- rhombohedral Al6C3N2 [R-3m], platinum incorporated on the aluminum sublattice (next to 1 C and 3 N), 1/24 substitution: LDA (remark: doubtful: it includes the strain energy of another functional's geometry) substitution energy 5.56 eV
- tetragonal ScZrBi [I4/mmm], niobium incorporated on the zirconium sublattice, 1/10 substitution: r2SCAN substitution energy 0.47 eV
- monoclinic Ta4MoSe10 [Cm], bismuth incorporated on the tantalum sublattice (site 3 of 4), 1/12 substitution: r2SCAN (remark: doubtful: it includes the strain energy of another functional's geometry) substitution energy 3.92 eV
- MoIr2 [Pnma], Ag substituting for Ir (site 2 of 2), 1 in 16: PBEsol substitution energy 2.14 eV
- CoNi7Si2Ge2 [Pm], Fe substituting for Ni (next to 1 Co, 1 Ge, 7 Ni and 4 Si), 1 in 14: PBEsol substitution energy 0.45 eV
- cubic Pd3Sn2S2 [I213], nitrogen incorporated on the sulfur sublattice, 1/8 substitution: PET-MAD-S 1.6 (machine-learned potential) substitution energy 2.14 eV
- cubic ScRhTe [F-43m], ruthenium incorporated on the rhodium sublattice, 1/8 substitution: PBEsol substitution energy 1.29 eV
- omega-WB2, sulfur incorporated on the boron sublattice (site 3 of 3), 1/32 substitution: HSE06 substitution energy 3.24 eV
- cubic Ba2FeNbO6 [Fm-3m], nitrogen incorporated on the oxygen sublattice, 1/24 substitution: N12 (remark: not the ground state; doubtful: it includes the strain energy of another functional's geometry) substitution energy 4.25 eV
- monoclinic TiSn3S4Te4 [C2], niobium incorporated on the tin sublattice (next to 2 S and 4 Te), 1/6 substitution: HSE06 substitution energy -1.71 eV
- monoclinic Ag2AlTe3 [Cc], chlorine incorporated on the tellurium sublattice (site 3 of 3), 1/18 substitution: PET-MAD-S 1.6 (machine-learned potential) substitution energy -1.49 eV
- Be17Hf2 [R-3m], Ti substituting for Hf, 1 in 4: PBEsol substitution energy 0.39 eV
- hexagonal Sc10Sb3Te3 [P-62m], bismuth incorporated on the scandium sublattice (next to 3 Sb, 2 Sc and 3 Te), 1/20 substitution: r²SCAN+SOC (remark: doubtful: it includes the strain energy of another functional's geometry) substitution energy 2.10 eV
- monoclinic Rb2CuCl2Br2 [P21/c], silver incorporated on the copper sublattice, 1/4 substitution: MS-PBEl (remark: doubtful: it includes the strain energy of another functional's geometry) substitution energy -0.25 eV
- tetragonal Ti2Bi [I4/mmm], lead incorporated on the bismuth sublattice, 1/10 substitution: r2SCAN substitution energy 0.37 eV
- In3Al2As4Sb [C2], Mg substituting for Al (next to 4 As), 1 in 6: HSE06 (remark: doubtful: it includes the strain energy of another functional's geometry) substitution energy 0.54 eV
- orthorhombic Ga3AlP4 [I212121], lead incorporated on the aluminum sublattice, 1/4 substitution: PBEsol substitution energy 2.56 eV
- HfSiC2 [P63mc], Sn substituting for Si (site 2 of 2), 1 in 12: HSE06 (remark: doubtful: it includes the strain energy of another functional's geometry) substitution energy 1.18 eV
- Li2CdSiO4 [Pmn21], Bi substituting for Si, 1 in 4: PBEsol (remark: doubtful: two programs disagree under PBEsol) substitution energy 7.49 eV
- ZrNi2Si2 [I4/mmm], Pb substituting for Ni, 1 in 10: PET-OMat-S (machine-learned potential) substitution energy 4.58 eV
- pseudowollastonite-type SrSiO3, lutetium incorporated on the strontium sublattice (site 2 of 2), 1/6 substitution: GAM (remark: doubtful: it includes the strain energy of another functional's geometry) substitution energy 2.53 eV
- cubic Ni3Sb [Pm-3n], bismuth incorporated on the antimony sublattice, 1/8 substitution: r²SCAN+SOC (remark: doubtful: it includes the strain energy of another functional's geometry) substitution energy 1.40 eV
- tetragonal Ca8BiSb5 [I-4], aluminum incorporated on the antimony sublattice (site 1 of 2), 1/10 substitution: PBEsol substitution energy 1.93 eV
- TaSe3 [P21/m], Y substituting for Ta (site 2 of 2), 1 in 8: vdW-DF-C09 (remark: doubtful: it includes the strain energy of another functional's geometry) substitution energy -1.30 eV
- hexagonal BaFeO3, manganese incorporated on the iron sublattice (site 2 of 2), 1/6 substitution: r2SCAN substitution energy -1.93 eV
- tetragonal Nb3Cu2 [I4/mmm], hafnium incorporated on the niobium sublattice (next to 2 Cu and 12 Nb), 1/15 substitution: r2SCAN substitution energy 0.50 eV
- W3S4Te2 [Cm], Se substituting for Te (site 1 of 2), 1 in 6: HSE06+D3(BJ) substitution energy -0.89 eV
- trigonal CsK2Br3 [P-3m1], chlorine incorporated on the bromine sublattice (next to 6 K), 1/12 substitution: vdW-DF-cx (remark: doubtful: it includes the strain energy of another functional's geometry) substitution energy -0.24 eV
- monoclinic La2Ti2SiO9 [C2/m], cadmium incorporated on the titanium sublattice (site 1 of 2), 1/4 substitution: r2SCAN substitution energy 10.47 eV
- hexagonal Cs4Rb2SbBi [P-6m2], strontium incorporated on the cesium sublattice (next to 1 Bi, 4 Cs, 3 Rb and 3 Sb), 1/16 substitution: PET-OMAD-S+D3(BJ) (machine-learned potential) substitution energy -0.11 eV
- tetragonal In2GaP2Sb [I-4m2], zinc incorporated on the indium sublattice, 1/10 substitution: r²SCAN+rVV10 (remark: doubtful: it includes the strain energy of another functional's geometry) substitution energy 0.15 eV
- Pd3In7 [Im-3m], Pt substituting for Pd, 1 in 12: PBEsol substitution energy -0.09 eV